DFT results

monoclinic Ba8Pt2Pd3 (space group #12), neutral Pt on the Pd site (PtPd) (site 2 of 2), 26-atom cell, chemical potentials of the pure elements | PET-OMAD-S (machine-learned potential) | formation energy: -0.5 eV
rhombohedral Sc4CoZnGa2 (space group #166), neutral Ga on the Sc site (GaSc) (14-fold site), 32-atom cell, chemical potentials of the pure elements | DFT-PBEsol | formation energy: 0.9 eV
monoclinic Ag7Cu2 (space group #12), neutral Cu on the Ag site (CuAg) (site 2 of 4), Cu-rich limit, 36-atom supercell | MACE-MPA-0 (machine-learned potential) | formation energy: 0.4 eV
La2Ir4CuGa3 (space group P-4m2), neutral Cu interstitial, 30-atom cell, from the pure elements | DFT-HSE06 (remark: doubtful: it includes the strain energy of another functional's geometry) | formation energy: 1.4 eV
trigonal InBi4Se7 (space group #164), neutral vacancy on the Bi sublattice (VBi) (site 1 of 2), 36-atom cell, chemical potentials of the pure elements | HSE06+D3(BJ) (remark: doubtful: it includes the strain energy of another functional's geometry) | formation energy: 0.2 eV
rhombohedral PtCu3Al3 (space group #160), neutral Pt on the Al site (PtAl) (next to 6 Al and 6 Cu), 28-atom cell, chemical potentials of the pure elements | vdW-DF2 (remark: doubtful: it includes the strain energy of another functional's geometry) | formation energy: -0.9 eV
trigonal MgZn3S3Te (space group #156), neutral Te on the S site (TeS) (site 3 of 6), 48-atom cell, chemical potentials of the pure elements | MACE-MPA-0 (machine-learned potential) | formation energy: 0.8 eV
monoclinic Ca5MnSe6 (space group #12), neutral Mn self-interstitial (Mn_i), 36-atom cell, chemical potentials of the pure elements | r²SCAN+rVV10 (remark: doubtful: it includes the strain energy of another functional's geometry) | formation energy: 2.3 eV
tetragonal Ca2Pd4AlGe3 (space group #115), neutral Pd self-interstitial (Pd_i), 30-atom cell, chemical potentials of the pure elements | DFT-HSE06 (remark: doubtful: it includes the strain energy of another functional's geometry) | formation energy: 0.5 eV
monoclinic TaRuSi (space group #11), neutral Ru on the Si site (RuSi) (next to 3 Ru and 6 Ta), 36-atom cell, chemical potentials of the pure elements | DFT-HSE06 (remark: doubtful: it includes the strain energy of another functional's geometry) | formation energy: 2.8 eV
orthorhombic Sr2Ir2CuSi3 (space group #38), neutral Si on the Cu site (SiCu), 32-atom cell, chemical potentials of the pure elements | DFT-r2SCAN | formation energy: -0.4 eV
rhombohedral MnSnIn4S8 (space group #160), neutral vacancy on the In sublattice (VIn) (6-fold site), 28-atom cell, chemical potentials of the pure elements | DFT-HSE06 (remark: not the ground state; doubtful: it includes the strain energy of another functional's geometry) | formation energy: 0.4 eV
YSc3In2N6 (space group P-3m1), neutral H interstitial, 36-atom cell, from the pure elements | DFT-r2SCAN | formation energy: 1.4 eV
tetragonal IrAgCu6 (space group #123), neutral vacancy on the Cu sublattice (VCu) (next to 2 Ag, 8 Cu and 2 Ir), 32-atom cell, chemical potentials of the pure elements | PET-MAD-S 1.6 (machine-learned potential) | formation energy: 1.3 eV
trigonal SnPt3S4Se4 (space group #156), neutral S on the Pt site (SPt) (site 2 of 3), 48-atom cell, chemical potentials of the pure elements | rVV10 | formation energy: 1.7 eV
monoclinic Y4BiAs2Se (space group #10), neutral vacancy on the Y sublattice (VY) (next to 3 As, 2 Bi and 1 Se), 32-atom cell, chemical potentials of the pure elements | DFT-HSE06 (remark: doubtful: it includes the strain energy of another functional's geometry) | formation energy: 3.5 eV
monoclinic Ge7Si (space group #11), neutral Si on the Ge site (SiGe) (site 5 of 7), Ge-rich limit, 64-atom supercell | SOGGA11 (remark: doubtful: it includes the strain energy of another functional's geometry) | formation energy: -0.1 eV
tetragonal Y2Pd6B (space group #123), neutral vacancy on the B sublattice (VB), 36-atom cell, chemical potentials of the pure elements | SevenNet-l3i5 (machine-learned potential) | formation energy: -0.3 eV
SrGeV2O8 (space group P-3), neutral O vacancy (1-fold site), 36-atom cell, from the pure elements | DFT-r2SCAN | formation energy: 4.3 eV
WCrFeAl (space group F-43m), neutral Fe-on-Cr antisite, 32-atom cell, from the pure elements | DFT-PBEsol | formation energy: -1.0 eV
CaIrPtSi2 (space group P4/nmm), neutral Pt-on-Ir antisite, 30-atom cell, from the pure elements | DFT-PBEsol | formation energy: -0.1 eV
triclinic Ta2TiPt2Se10 (space group #1), neutral vacancy on the Se sublattice (VSe) (site 3 of 10), 30-atom cell, chemical potentials of the pure elements | rVV10 | formation energy: 1.6 eV
tetragonal Ba2AlNbO6 (barium aluminum niobate) (space group #123), neutral vacancy on the Nb sublattice (VNb), 40-atom cell, chemical potentials of the pure elements | r²SCAN-L (remark: doubtful: it includes the strain energy of another functional's geometry) | formation energy: 13.9 eV
trigonal Sn12GeSiO16 (space group #156), neutral vacancy on the Sn sublattice (VSn) (site 1 of 4), 30-atom cell, chemical potentials of the pure elements | mBEEF (remark: doubtful: it includes the strain energy of another functional's geometry) | formation energy: 3.2 eV